Simulation summary

a (010)-oriented orthorhombic YIrSi surface in Pnma (d_slab = 4.2 Å) was studied in TASK, where its electronic density of states near the Fermi level (within about 0.2 eV) equals 0.494 states/eV per atom. A (11-20)-oriented slab of Sc2AsSe (~10 Å thick ({110} of the parent cubic lattice)) was studied in LDA, where its electronic density of states near the Fermi level (within about 0.2 eV) equals 0.490 states/eV per atom. A neutral barium monovacancy (VBa) (12-fold site) in tetragonal Ba3Ti2S7 in I4/mmm (supercell size: 24 atoms, reference: pure elements) was studied in r²SCAN (remark: doubtful: the cell's symmetry or starting geometry may have kept it from a lower structure), where its formation enthalpy equals 7.57 eV. Within HSE, antimony incorporated on the copper sublattice (SbCu) in Heusler TiCu2Al (1 out of 16) (remark: doubtful: it includes the strain energy of another functional's geometry) is found to have a substitutional energy of 1.88 eV. Within HSE, monoclinic In3AlAs4 in Cm is found to have a calculated largest spacing between adjacent energy levels near the Fermi level of 0.784 eV and a calculated E_gap (HOMO-LUMO) of 0.784 eV. Within GGA-PBEsol, orthorhombic NbReS2Te2 in Imm2 is found to have a compression modulus of 62 GPa. Within WC, orthorhombic Zr6Ru5Pd in Immm is found to have an electronic density of states near the Fermi level (within about 0.4 eV) of 0.596 states/eV per atom. Within HSEsol, a (010)-oriented monoclinic PdAu6In2 surface in C2/m (d_slab = 8.2 Å) (remark: doubtful: it includes the strain energy of another functional's geometry) is found to have a surface energy of 1.21 J m⁻². rhombohedral SrGa2B2O7 in R32 was studied in r²SCAN, where its calculated largest spacing between adjacent energy levels near the Fermi level equals 4.525 eV and its calculated E_gap (HOMO-LUMO) equals 4.525 eV. Within r²SCAN, tetragonal Cu3AuLi16 in I4/m is found to have a ρ of 2.595 g/cm³, a mean nearest-neighbour distance of 2.727 angstrom, a length of lattice vector a of 8.823 angstrom, a c of 8.198 angstrom, a mean nearest-neighbour (NN) distance of gold for a coordination number of 12 of 2.790 angstrom and a mean nearest-neighbour (NN) distance of copper for a coordination number of 12 of 2.800 angstrom. Within r²SCAN, antimony incorporated on the silicon sublattice (SbSi) in tetragonal YAu2Si2 in I4/mmm (1 out of 10) is found to have a substitutional energy of 0.82 eV. a (110)-oriented tetragonal yttrium tantalate surface in I4_1md (d_slab = 9.8 Å) was studied in HSE, where its mean nearest-neighbour distance equals 1.946 angstrom, its film thickness (nucleus to nucleus) equals 9.377 angstrom and its shortest interatomic distance d_min equals 1.825 angstrom.